Calculated properties

1. calcite-type AlBO3: r2SCAN+rVV10 net spin moment 0.00 Bohr magnetons per atom
2. Ag2MgGeTe4 in I-42m, temperature: 900, bands: hse06, carriers: holes, doping: 19: strained cells' stresses (r2SCAN) longitudinal modulus CL as entered in AMSET 61 GPa
3. Cd2TiSnO6 in P21/c: HSEsol net spin moment 0.00 Bohr magnetons per atom
4. ordered Mg0.25Cd0.75Sb0.5As1.5 in P1: r2SCAN+rVV10 bulk elastic modulus 42 GPa
5. ordered Ga0.25Al0.75Sb in P-43m, temperature: 300: r2SCAN+rVV10 κL,c(300 K) from DFT (r2SCAN) + phonon BTE 41.28 W m-1 K-1
6. ordered InAs0.125P0.875 in F-43m, temperature: 300: r2SCAN+rVV10 r2SCAN-BTE phonon thermal conductivity at 300 K, maximised over all directions 40.03 W m-1 K-1, κL (avg., isotopically pure, 300 K, r2SCAN-BTE) 40.27 W m-1 K-1, 4ph scattering rate Γ_4ph normalised by the total rate for heat-carrying modes at 300 K (BTE with r2SCAN force constants) 23.0 %, phonon mean free path at 50% cumulative lattice thermal conductivity at 300 K (BTE, r2SCAN) 596.8 nm, κ_lat along the a axis at 300 K from the phonon Boltzmann equation in r2SCAN 40.03 W m-1 K-1, κL along b at 300 K (r2SCAN, phonon BTE) 40.03 W m-1 K-1
7. KAgSe in Cmcm, (010) surface: r2SCAN+rVV10 γ_surf 0.41 J/m^2
8. Ti7Ta3C8 in Pm, (203) surface: DFT (PBEsol) γ_surf 2.20 J/m^2
9. Ba2SrMoO6 in P2_1/c: r2SCAN+U V/N 15.8 Å³ per atom
10. PbCu2WO6 in Pbca, temperature: 300: Boltzmann equation in PET-OMat, on a structure that the potential relaxed and DFT didn't directionally averaged lattice contribution to the thermal conductivity at 300 K (MLFF + BTE) 0.94 W m-1 K-1, BTE-calculated κ_latt in the direction of easiest heat flow at 300 K (ML interatomic potential) 1.27 W m-1 K-1, κL along the lowest-κ direction at 300 K (MLIP, BTE) 0.67 W m-1 K-1, highest-to-lowest directional ratio of lattice thermal conductivity κl at 300 K obtained by solving the BTE with a machine learning potential (MLP) 1.91, isotopically pure mean κL at 300 K (MLIP, BTE) 0.94 W m-1 K-1, MLIP-BTE average phonon linewidth normalized by frequency at 300 K 3.39 %
11. CoRuP2 in Pmn2_1: DFT (r2SCAN) bulk elastic modulus 209 GPa
12. BaYAlTiO6 in Pc, (100) face: DFT (r2SCAN) (remark: may be polar) γ_surf 1.81 J/m^2
13. La2IrSi in Amm2: DFT (r2SCAN) D_calc 8.18 g cm⁻³, E_compound − E_competing phases 66 meV atom⁻¹, atomisation energy per atom 5.74 eV per atom, N(EF) 0.85 per eV per atom
14. Rb3Ba4AgHf4Nb4O24 in P-43m: DFT (r2SCAN) D_calc 7.16 g cm⁻³, E_compound − E_competing phases 20 meV atom⁻¹, atomisation energy per atom 6.42 eV per atom
15. InGaTe5 in I-4, temperature: 300: Boltzmann equation in r2SCAN+rVV10 average lattice thermal conductivity at 300 K from the Boltzmann transport equation with r2SCAN 2.39 W m-1 K-1, κ_lat along the lowest-conductivity axis (T = 300 K, BTE, r²SCAN) 2.10 W m-1 K-1, ratio of maximum to minimum directional lattice thermal conductivity at 300 K from the Boltzmann transport equation with the r2SCAN functional 1.41, r2SCAN Boltzmann-equation mean phonon linewidth relative to frequency at 300 K 1.41 %, Wigner coherence term as a fraction of the total lattice thermal conductivity at 300 K (r2SCAN, Boltzmann transport) 1.77 %
16. Cu2CdSiSe4 in I-42m: DFT (r2SCAN) shear modulus of elasticity 26 GPa, modulus of elasticity 69 GPa